Computed values

With rev-vdW-DF2, we obtain for the CH(SiCl)CHCHCHCH ring adsorbed on Si/Ti-terminated Ti₅Si₃(0001) (remark: the program warned about an electronic state; some starts fell apart, so it may be short-lived) a Si–C bond distance in the adsorbate of 1.94 Å and a maximum C-C bond length within the adsorbate of 1.56 Å.